Simulation summary

We ran BLYP on TiGeSi(100) (space group Fdd2) (4.9 Å film) and found that its WF is 4.31 eV.

When SnPb2Hg(010) (space group Cm) (6.8 Å film) is calculated with DFT-r2SCAN, the WF is 3.79 eV.